Calculated properties

[ωB97M-V/SMD//B3LYP-D4] aqueous cleavage of the Si-N bond of SiF3-N(SiH3)2 (a cluster model of silicon nitride) by NH2OH (by its O), 3 further explicit waters, etchant at 1 mol/L, associative path (remark: this method missed its lab check): electronic energy ΔE of the prereaction complex referenced to the free reactants = -31.8 kJ/mol, TS1 electronic energy relative to infinitely separated reactants (Si-O bond forming, H transferring) = -19.6 kJ/mol, electronic energy of the first intermediate (adduct) relative to the separated reactants = -97.7 kJ/mol, TS2 electronic energy (2 × H transfer, vs. free reactants) = -27.6 kJ/mol, electronic energy of the second intermediate (adduct) relative to the isolated reactants = -59.4 kJ/mol, ΔEel(TS3, Si–O formation) vs. separated reactants = -46.6 kJ/mol
[ωB97M-V/SMD//B3LYP-D4] breaking of the Si-O bond in a cluster model of SiO2, Si(OSiH3)F2-OSiH3, on reaction with HF in the aqueous phase, 6 further explicit waters, etchant at 1 mol/L, associative path (remark: this method missed its lab check): electronic energy ΔE of the prereaction complex referenced to the free reactants = -33.9 kJ/mol, ΔE_elec of TS1 (Si-F formation) vs. separated reactants = -39.4 kJ/mol, electronic energy of the first intermediate (adduct) relative to the separated reactants = -72.1 kJ/mol, E_elec of the Si–O bond-forming transition state TS2 relative to the sum of the isolated reactant energies = -38.3 kJ/mol, electronic energy of the second intermediate (adduct) relative to the isolated reactants = -62.3 kJ/mol, E_elec(TS3, H transfer) − ΣE_elec(isolated reactants) = -41.5 kJ/mol
[ωB97M-V/SMD//B3LYP-D4] aqueous cleavage of the Si-Br bond of Si(SiH3)3-Br (a cluster model of silicon after a halogen's etch) by water (helped by NH4⁺), 3 further explicit waters, etchant at 1 mol/L, associative path (remark: this method missed its lab check): electronic energy ΔE of the prereaction complex referenced to the free reactants = -33.2 kJ/mol, ΔE_elec of TS1 (Si-O formation) vs. separated reactants = -30.6 kJ/mol, electronic energy of INT (adduct) relative to infinitely separated reactants = -47.7 kJ/mol, electronic energy ΔEel of the second TS (H transfer with rupture of the Si–Br bond) referenced to the infinitely separated reactants = -39.3 kJ/mol, electronic energy of the exit-channel complex relative to the separated-reactant asymptote = -53.2 kJ/mol
[ωB97M-V/SMD//B3LYP-D4] aqueous silicon nitride etch step in which water breaks the Si-N bond of the model cluster SiF3-NHSiH3 with the help of ethylene diamine, 3 further explicit waters, etchant at 1 mol/L, associative path (remark: this method missed its lab check): electronic energy ΔE of the prereaction complex referenced to the free reactants = -29.2 kJ/mol, electronic energy of the first intermediate (adduct) relative to the separated reactants = -61.1 kJ/mol, TS2 electronic energy (2 × H transfer, vs. free reactants) = -53.2 kJ/mol, electronic energy of the second intermediate (adduct) relative to the isolated reactants = -122.9 kJ/mol, E_elec(TS3, H transfer) − ΣE_elec(isolated reactants) = -64.5 kJ/mol, IM3 adduct electronic energy (vs. free reactants) = -85.6 kJ/mol
[ωB97M-V/SMD//B3LYP-D4] HF-promoted aqueous Si–Cl hydrolysis in SiH2(SiH3)–Cl (a model cluster for Si after halogen etching), 3 further explicit waters, etchant at 1 mol/L, associative path (remark: this method missed its lab check): electronic energy ΔE of the prereaction complex referenced to the free reactants = -24.8 kJ/mol, electronic energy of INT (adduct) relative to infinitely separated reactants = -34.2 kJ/mol, electronic energy ΔEel of the second TS (H transfer with rupture of the Si–Cl bond) referenced to the infinitely separated reactants = -21.8 kJ/mol, electronic energy of the exit-channel complex relative to the separated-reactant asymptote = -46.9 kJ/mol
[ωB97M-V/SMD//B3LYP-D4] the aqueous cleavage of the Si-N bond of Si(OH)3-NHBH2 (a cluster model of SiBN) by HF with H3O⁺, 3 further explicit waters, etchant at 1 mol/L, its parts already together, associative path (remark: this method missed its lab check): electronic energy ΔE of the prereaction complex referenced to the free reactants = -39.9 kJ/mol, ΔE_elec of TS1 (Si–F formation, 3 H transfers) vs. separated reactants = -10.3 kJ/mol, electronic energy of the first intermediate (adduct) relative to the separated reactants = -62.8 kJ/mol, TS2 electronic energy (2 × H transfer, vs. free reactants) = -3.7 kJ/mol, electronic energy of the second intermediate (adduct) relative to the isolated reactants = -24.9 kJ/mol, E_elec(TS3, H transfer) − ΣE_elec(isolated reactants) = -14.4 kJ/mol
[ωB97M-V/SMD//B3LYP-D4] Ge-Ge bond-breaking attack of HF2⁻(aq) on the GeF3-GeH3 cluster model of germanium, 3 further explicit waters, etchant at 1 mol/L, associative path (remark: this method missed its lab check): electronic energy ΔE of the prereaction complex referenced to the free reactants = -22.2 kJ/mol, electronic energy of the first intermediate (adduct) relative to the separated reactants = -64.5 kJ/mol, electronic energy of the second transition state relative to the separated reactants (Ge-F forms and H transfer) = -52.1 kJ/mol, electronic energy of the second intermediate (adduct) relative to the isolated reactants = -63.2 kJ/mol, electronic energy of the third transition state relative to the separated reactants (Ge-Ge breaks) = 65.3 kJ/mol, electronic energy of the third intermediate relative to the separated reactants (with the bond broken and a new group on the center) = 60.5 kJ/mol
[ωB97M-V/SMD//B3LYP-D4] Ge-Ge bond-breaking attack of HF2⁻(aq) on the Ge(GeH3)F2-GeH3 cluster model of germanium, 3 further explicit waters, etchant at 1 mol/L, associative path (remark: this method missed its lab check): electronic energy ΔE of the prereaction complex referenced to the free reactants = -44.4 kJ/mol, electronic energy of the first intermediate (adduct) relative to the separated reactants = -49.6 kJ/mol, electronic energy of IM2 (bond cleaved, new group attached to the centre) with respect to the isolated reactants = 48.0 kJ/mol, E_rel of TS3 (2 H transfers, electronic energy, zero at isolated reactants) = 56.4 kJ/mol, electronic energy of the exit-channel complex relative to the separated-reactant asymptote = -67.3 kJ/mol
[ωB97M-V/SMD//B3LYP-D4] Si–O bond cleavage in Si(OSiH3)(OH)2-OSiH3 (SiO2 cluster model) by HF with H3PO4 in aqueous solution, 3 further explicit waters, etchant at 1 mol/L, its parts already together, associative path (remark: this method missed its lab check): electronic energy ΔE of the prereaction complex referenced to the free reactants = -35.9 kJ/mol, TS1 electronic energy relative to infinitely separated reactants (Si-F bond forming, H transferring) = -16.4 kJ/mol, electronic energy of the first intermediate (adduct) relative to the separated reactants = -34.6 kJ/mol, electronic energy of the second transition state (hydrogen transfer) with respect to the isolated reactants = -31.6 kJ/mol, electronic energy of the second intermediate (adduct) relative to the isolated reactants = -35.5 kJ/mol, ΔE(TS3, Si–O cleavage) relative to isolated reactants = -30.9 kJ/mol
[ωB97M-V/SMD//B3LYP-D4] aqueous-phase hydrolysis of the Hf-O linkage by water in the Hf(OH)2F-OHf(OH)3 cluster representing HfO2, 3 further explicit waters, in pure water, hydrolysis (remark: this method missed its lab check; includes the metal's uptake of water; the metal may hold too few waters; forms with a further bridge, which can be much lower, were left out): electronic energy ΔE of the prereaction complex referenced to the free reactants = -174.1 kJ/mol, classical barrier height for Hf–O bond rupture relative to separated reactants = -118.1 kJ/mol, electronic energy of the exit-channel complex relative to the separated-reactant asymptote = -131.2 kJ/mol
[ωB97M-V/SMD//B3LYP-D4] the aqueous cleavage of the Si-N bond of Si(OH)3-NHSi(CH3)3 (a cluster model of SiCN) by HF, 3 further explicit waters, etchant at 1 mol/L, associative path (remark: this method missed its lab check): electronic energy ΔE of the prereaction complex referenced to the free reactants = -52.5 kJ/mol, ΔE_elec of TS1 (Si-F formation) vs. separated reactants = -46.5 kJ/mol, electronic energy of INT (adduct) relative to infinitely separated reactants = -99.8 kJ/mol, second-step (Si–N bond scission) transition-state electronic energy relative to the reactants at infinite separation = -72.2 kJ/mol, electronic energy of the exit-channel complex relative to the separated-reactant asymptote = -101.3 kJ/mol
[ωB97M-V/SMD//B3LYP-D4] cleavage of the Ga–N bond by aqueous F⁻ in the Ga(OH)2(H2O)-NHGa(OH)2(H2O) cluster model of GaN, 3 further explicit waters, etchant at 1 mol/L, a path on which the metal first binds the new group (remark: this method missed its lab check; includes the metal's uptake of water; the metal may hold too few waters; forms with a further bridge, which can be much lower, were left out): electronic energy ΔE of the prereaction complex referenced to the free reactants = -76.9 kJ/mol, ΔE_elec of TS1 (Ga-F formation) vs. separated reactants = -52.9 kJ/mol, ΔEel of the intermediate vs. separated reactants (scissile bond intact, new non-aqua ligand on the metal) = -101.6 kJ/mol, second-step (Ga–N bond scission) transition-state electronic energy relative to the reactants at infinite separation = -42.6 kJ/mol, electronic energy of the exit-channel complex relative to the separated-reactant asymptote = -104.0 kJ/mol
[ωB97M-V/SMD//B3LYP-D4] aqueous cleavage of the Si-B bond of SiH2(OH)-BH3⁻ (a cluster model of boron-doped silicon) by water, 3 further explicit waters, in pure water, direct path with no adduct (remark: this method missed its lab check): electronic energy ΔE of the prereaction complex referenced to the free reactants = -31.3 kJ/mol, electronic energy of the first transition state relative to the separated reactants (H transfer) = 104.7 kJ/mol, electronic energy of the intermediate relative to the separated reactants (with the bond whole) = -0.8 kJ/mol, electronic energy of the second transition state relative to the separated reactants (Si-O forms and Si-B breaks) = 6.3 kJ/mol, electronic energy of the exit-channel complex relative to the separated-reactant asymptote = -124.3 kJ/mol
[ωB97M-V/SMD//B3LYP-D4] aqueous-phase splitting of the Ga(OH)2(H2O)-OIn(OH)2(H2O) cluster at its Ga-O linkage by HCl (model for IGZO, ITO and other In, Ga, Zn or Sn oxides), 3 further explicit waters, etchant at 1 mol/L, its parts already together, a path on which the metal first binds the new group (remark: this method missed its lab check; includes the metal's uptake of water; the metal may hold too few waters; forms with a further bridge, which can be much lower, were left out): electronic energy ΔE of the prereaction complex referenced to the free reactants = -163.6 kJ/mol, ΔEel of the intermediate vs. separated reactants (scissile bond intact, new non-aqua ligand on the metal) = -144.3 kJ/mol, second-step (Ga–O bond scission) transition-state electronic energy relative to the reactants at infinite separation = -127.2 kJ/mol, electronic energy of the exit-channel complex relative to the separated-reactant asymptote = -126.4 kJ/mol
[ωB97M-V/SMD//B3LYP-D4] aqueous cleavage of the Si-O bond of Si(CH3)2-O in the ring Si(CH3)2O(SiH2O)2 (a cluster model of a low-k organosilicate) by acid hydrolysis with H3O⁺, 3 further explicit waters, etchant at 1 mol/L, direct path with no adduct (remark: this method missed its lab check; probably too high, as the hydronium must stay beside the bond): electronic energy ΔE of the prereaction complex referenced to the free reactants = -31.3 kJ/mol, electronic energy of the transition state relative to the separated reactants (Si-O forms, Si-O breaks and 2 H transfers) = 37.7 kJ/mol, electronic energy of the exit-channel complex relative to the separated-reactant asymptote = -29.6 kJ/mol
[ωB97M-V/SMD//B3LYP-D4] aqueous cleavage of the Si-H bond of Si-H at a corner of a ten-atom cage cut from silicon and capped with H, as on a (111) face (a cluster model of silicon) by HF, 3 further explicit waters, etchant at 1 mol/L, direct path with no adduct (remark: this method missed its lab check): electronic energy ΔE of the prereaction complex referenced to the free reactants = -22.2 kJ/mol, electronic energy of the transition state relative to the separated reactants (Si-F forms, Si-H breaks and 3 H transfers) = 92.3 kJ/mol, electronic energy of the exit-channel complex relative to the separated-reactant asymptote = -47.6 kJ/mol
[ωB97M-V/SMD//B3LYP-D4] attack of HF2⁻(aq) that breaks the Sn–O bond of Sn(OH)3-OSi(OH)3 (a cluster representing tin silicate), 3 further explicit waters, etchant at 1 mol/L, a path on which the metal first binds the new group (remark: this method missed its lab check; includes the metal's uptake of water; the metal may hold too few waters; forms with a further bridge, which can be much lower, were left out): electronic energy ΔE of the prereaction complex referenced to the free reactants = -133.8 kJ/mol, ΔE_elec of TS1 (Sn-F formation) vs. separated reactants = -99.4 kJ/mol, electronic energy of the first intermediate (bond intact, new non-water ligand on the metal) relative to the separated reactants = -167.6 kJ/mol, E_elec of the Sn–F bond-forming transition state TS2 relative to the sum of the isolated reactant energies = -122.5 kJ/mol, IM2 electronic energy vs. isolated reactants (non-water ligand added to metal, target bond unbroken) = -187.0 kJ/mol, E_rel of TS3 (2 H transfers, electronic energy, zero at isolated reactants) = -148.3 kJ/mol
[ωB97M-V/SMD//B3LYP-D4] the aqueous cleavage of the Al-N bond of Al(OH)2(H2O)-NHAl(OH)2(H2O) (a cluster model of AlN) by F⁻, 3 further explicit waters, etchant at 1 mol/L, a path on which the metal first binds the new group (remark: this method missed its lab check; includes the metal's uptake of water; the metal may hold too few waters; forms with a further bridge, which can be much lower, were left out): electronic energy ΔE of the prereaction complex referenced to the free reactants = -79.3 kJ/mol, ΔE_elec of TS1 (Al–F formation, 2 H transfers) vs. separated reactants = -57.4 kJ/mol, ΔEel of the intermediate vs. separated reactants (scissile bond intact, new non-aqua ligand on the metal) = -123.4 kJ/mol, second-step (Al–N bond scission) transition-state electronic energy relative to the reactants at infinite separation = -68.3 kJ/mol, electronic energy of the exit-channel complex relative to the separated-reactant asymptote = -157.2 kJ/mol
[ωB97M-V/SMD//B3LYP-D4] breaking of the Al-O bond in a cluster model of Al2O3, Al(OH)F(H2O)-OAl(OH)2(H2O), on reaction with H3PO4 in the aqueous phase, 3 further explicit waters, etchant at 1 mol/L, a path on which the metal first binds the new group (remark: this method missed its lab check; includes the metal's uptake of water; the metal may hold too few waters; forms with a further bridge, which can be much lower, were left out): electronic energy ΔE of the prereaction complex referenced to the free reactants = -102.1 kJ/mol, ΔE_elec of TS1 (Al-O formation) vs. separated reactants = -82.5 kJ/mol, ΔEel of the intermediate vs. separated reactants (scissile bond intact, new non-aqua ligand on the metal) = -148.3 kJ/mol, electronic energy ΔEel of the second TS (H transfer with rupture of the Al–O bond) referenced to the infinitely separated reactants = -89.6 kJ/mol, electronic energy of the exit-channel complex relative to the separated-reactant asymptote = -104.5 kJ/mol
[ωB97M-V/SMD//B3LYP-D4] aqueous cleavage of the Si-O bond of Si(CH3)3-OSi(OH)3 (a cluster model of a silylated oxide or low-k film) by HF with H3O⁺, 3 further explicit waters, etchant at 1 mol/L, its parts already together, direct path with no adduct (remark: this method missed its lab check): electronic energy ΔE of the prereaction complex referenced to the free reactants = -45.7 kJ/mol, electronic energy of the transition state relative to the separated reactants (Si-F forms, Si-O breaks and 3 H transfers) = 22.5 kJ/mol, electronic energy of the exit-channel complex relative to the separated-reactant asymptote = -61.5 kJ/mol
[ωB97M-V/SMD//B3LYP-D4] breaking of the silicon-silicon bond in Si(OH)3-SiH3 (a molecular model of silicon) by the F⁻ ion in water, 1 further explicit water, etchant at 1 mol/L, associative path (remark: this method missed its lab check; with so few waters the separated reactants lie too high, so the etchant seems too reactive): electronic energy ΔE of the prereaction complex referenced to the free reactants = -61.9 kJ/mol, ΔE_elec of TS1 (Si-F formation) vs. separated reactants = -52.1 kJ/mol, electronic energy of INT (adduct) relative to infinitely separated reactants = -66.5 kJ/mol, electronic energy of the second transition state relative to the separated reactants (Si-Si breaks and H transfer) = -39.2 kJ/mol, electronic energy of the exit-channel complex relative to the separated-reactant asymptote = -169.7 kJ/mol
[ωB97M-V/SMD//B3LYP-D4] the aqueous cleavage of the Si-N bond of Si(NH2)2F-NHSiH3 (a cluster model of silicon nitride) by HF, 1 further explicit water, etchant at 1 mol/L, associative path (remark: this method missed its lab check): electronic energy ΔE of the prereaction complex referenced to the free reactants = -29.0 kJ/mol, ΔE_elec of TS1 (Si-F formation) vs. separated reactants = -18.4 kJ/mol, electronic energy of the first intermediate (adduct) relative to the separated reactants = -117.1 kJ/mol, TS2 electronic energy (2 × H transfer, vs. free reactants) = -26.8 kJ/mol, electronic energy of the second intermediate (adduct) relative to the isolated reactants = -78.5 kJ/mol, ΔE(TS3, Si–N cleavage) relative to isolated reactants = -61.0 kJ/mol
[ωB97M-V/SMD//B3LYP-D4] aqueous cleavage of the Si-O bond of Si(OH)2(O⁻)-OSiH3 (a cluster model of SiO2 in an alkali) by HF with H3O⁺, 3 further explicit waters, etchant at 1 mol/L, its parts already together, associative path (remark: this method missed its lab check): electronic energy ΔE of the prereaction complex referenced to the free reactants = -142.2 kJ/mol, ΔE_elec of TS1 (Si-F formation) vs. separated reactants = -116.8 kJ/mol, electronic energy of the first intermediate (adduct) relative to the separated reactants = -138.5 kJ/mol, electronic energy of the second transition state (hydrogen transfer) with respect to the isolated reactants = -125.2 kJ/mol, electronic energy of the second intermediate (adduct) relative to the isolated reactants = -132.0 kJ/mol, ΔE(TS3, Si–O cleavage) relative to isolated reactants = -131.0 kJ/mol
[ωB97M-V/SMD//B3LYP-D4] the aqueous cleavage of the Ti-O bond of Ti(OH)2F-OTi(OH)3 (a cluster model of TiO2) by OH⁻, 3 further explicit waters, etchant at 1 mol/L, hydrolysis (remark: this method missed its lab check; includes the metal's uptake of water; the metal may hold too few waters; forms with a further bridge, which can be much lower, were left out): electronic energy ΔE of the prereaction complex referenced to the free reactants = -142.7 kJ/mol, classical barrier height for Ti–O bond rupture relative to separated reactants = -98.8 kJ/mol, electronic energy of the exit-channel complex relative to the separated-reactant asymptote = -113.8 kJ/mol
[ωB97M-V/SMD//B3LYP-D4] the aqueous cleavage of the Si-C bond of Si(OH)F2-CH2SiH3 (a cluster model of SiC or SiCO) by HF2⁻, 3 further explicit waters, etchant at 1 mol/L, associative path (remark: this method missed its lab check): electronic energy ΔE of the prereaction complex referenced to the free reactants = -39.8 kJ/mol, electronic energy of the first transition state relative to the separated reactants (Si-F forms and Si-O forms) = 13.7 kJ/mol, electronic energy of the first intermediate (adduct) relative to the separated reactants = -32.0 kJ/mol, electronic energy ΔEel of the second TS (H transfer with rupture of the Si–O bond) referenced to the infinitely separated reactants = 2.7 kJ/mol, electronic energy of the second intermediate (adduct) relative to the isolated reactants = -45.7 kJ/mol, ΔEel(TS3, Si–F formation) vs. separated reactants = -11.7 kJ/mol
[ωB97M-V/SMD//B3LYP-D4] aqueous SiH2(NH2)-NHSiH3 + HF2⁻ reaction (Si–N cleavage, cluster model of hydrogen-rich nitride or polysilazane), 3 further explicit waters, etchant at 1 mol/L, associative path (remark: this method missed its lab check): electronic energy ΔE of the prereaction complex referenced to the free reactants = -39.1 kJ/mol, ΔE_elec of TS1 (Si-F formation) vs. separated reactants = -34.0 kJ/mol, electronic energy of the first intermediate (adduct) relative to the separated reactants = -106.6 kJ/mol, E_elec of the Si–F bond-forming transition state TS2 relative to the sum of the isolated reactant energies = -65.1 kJ/mol, electronic energy of the second intermediate (adduct) relative to the isolated reactants = -88.4 kJ/mol, E_elec(TS3, H transfer) − ΣE_elec(isolated reactants) = -70.8 kJ/mol
[ωB97M-V/SMD//B3LYP-D4] Ge-Ge bond-breaking attack of OH⁻(aq) on the GeH2(GeH3)-GeH3 cluster model of germanium, 3 further explicit waters, etchant at 1 mol/L, direct path with no adduct (remark: this method missed its lab check): electronic energy ΔE of the prereaction complex referenced to the free reactants = -23.4 kJ/mol, electronic energy of intermediate IM (target bond cleaved, entering group bonded to the central atom) measured from the separated-reactant limit = 20.4 kJ/mol, electronic energy of the second transition state (hydrogen transfer) with respect to the isolated reactants = 63.9 kJ/mol, electronic energy of the exit-channel complex relative to the separated-reactant asymptote = -7.3 kJ/mol
[ωB97M-V/SMD//B3LYP-D4] breaking of the Si-O bond in a cluster model of SiO2, Si(OH)2F-OSiH3, on reaction with HCl in the aqueous phase, 3 further explicit waters, etchant at 1 mol/L, its parts already together, direct path with no adduct (remark: this method missed its lab check): electronic energy ΔE of the prereaction complex referenced to the free reactants = -41.9 kJ/mol, electronic energy of the transition state relative to the separated reactants (Si-Cl forms, Si-O breaks and 2 H transfers) = 32.5 kJ/mol, electronic energy of the exit-channel complex relative to the separated-reactant asymptote = 2.7 kJ/mol
[ωB97M-V/SMD//B3LYP-D4] H3PO4-mediated Si–N bond hydrolysis in Si(CH3)(NH2)2–NHSiH3 (SiCN cluster model) in water, 3 further explicit waters, etchant at 1 mol/L, associative path (remark: this method missed its lab check): electronic energy ΔE of the prereaction complex referenced to the free reactants = -83.2 kJ/mol, ΔE_elec of TS1 (Si-O formation) vs. separated reactants = -55.8 kJ/mol, electronic energy of the first intermediate (adduct) relative to the separated reactants = -90.6 kJ/mol, TS2 electronic energy (2 × H transfer, vs. free reactants) = -68.7 kJ/mol, electronic energy of the second intermediate (adduct) relative to the isolated reactants = -134.1 kJ/mol, E_elec(TS3, H transfer) − ΣE_elec(isolated reactants) = -94.7 kJ/mol
[ωB97M-V/SMD//B3LYP-D4] OH⁻-induced splitting of the Ta–N bond in the oxidized tantalum nitride surface model TaO(OH)2-NHTaO(OH)2 under aqueous conditions, 3 further explicit waters, etchant at 1 mol/L, hydrolysis (remark: this method missed its lab check; includes the metal's uptake of water; the metal may hold too few waters; forms with a further bridge, which can be much lower, were left out): electronic energy ΔE of the prereaction complex referenced to the free reactants = -260.1 kJ/mol, classical barrier height for Ta–N bond rupture relative to separated reactants = -212.8 kJ/mol, electronic energy of the exit-channel complex relative to the separated-reactant asymptote = -247.9 kJ/mol
[ωB97M-V/SMD//B3LYP-D4] aqueous-phase scission of the silicon–germanium bond in SiH(OH)2-GeH3 (a molecular model for SiGe) by the HF2⁻ ion, 3 further explicit waters, etchant at 1 mol/L, associative path (remark: this method missed its lab check): electronic energy ΔE of the prereaction complex referenced to the free reactants = -53.4 kJ/mol, ΔE_elec of TS1 (Si-F formation) vs. separated reactants = -20.0 kJ/mol, electronic energy of the first intermediate (adduct) relative to the separated reactants = -36.8 kJ/mol, second-step (Si–Ge bond scission) transition-state electronic energy relative to the reactants at infinite separation = -30.2 kJ/mol, electronic energy of IM2 (bond cleaved, new group attached to the centre) with respect to the isolated reactants = -49.3 kJ/mol, E_rel of TS3 (3 H transfers, electronic energy, zero at isolated reactants) = -27.9 kJ/mol
[ωB97M-V/SMD//B3LYP-D4] aqueous-phase hydrolysis of the Ge-Sn linkage by water in the GeH2(OH)-SnH3 cluster representing GeSn, 3 further explicit waters, in pure water, direct path with no adduct (remark: this method missed its lab check): electronic energy ΔE of the prereaction complex referenced to the free reactants = -30.8 kJ/mol, electronic energy of the first transition state relative to the separated reactants (Ge-O forms and Ge-Sn breaks) = 84.4 kJ/mol, electronic energy of intermediate IM (target bond cleaved, entering group bonded to the central atom) measured from the separated-reactant limit = 64.5 kJ/mol, electronic energy of the second transition state (hydrogen transfer) with respect to the isolated reactants = 83.5 kJ/mol, electronic energy of the exit-channel complex relative to the separated-reactant asymptote = -11.0 kJ/mol